At the r2SCAN+rVV10 level, TiAgAu2P5 (P21/m) shows a calculated energy gap of 0.00 eV.

According to r2SCAN+U, NiHf2O6 (P21212) has a calculated energy gap of 1.60 eV.

At the hybrid DFT (HSE06) level, La7Zr5Os3O28 (R-3m) shows a calculated energy gap of 2.06 eV.

According to hybrid DFT (HSE06), BaCo2NbN3 (P21/c) has a calculated energy gap of 0.95 eV.

At the GW (G0W0 from r2SCAN) level, K4Ti2NH2OF15 (P1) shows a calculated energy gap of 7.17 eV.

According to hybrid DFT (HSE06), Cs2Ag4CdFe6F26 (C2/m) has a calculated energy gap of 2.41 eV.

At the hybrid DFT (HSE06) level, Tc2ZnSi3 (P4mm) shows a calculated energy gap of 0.80 eV.

According to DFT (r2SCAN), Ga8Si (P2221) has a calculated energy gap of 0.00 eV.